{"compound": "Rb₂GeTeO₆", "space_group": "R3", "system": "gap: HSE06, wavelength: 589, thickness: 500", "method": "an independent-particle absorption spectrum with spin-orbit coupling (PBE, with HSE06's shift)", "Abbe number with SOC": 42.2}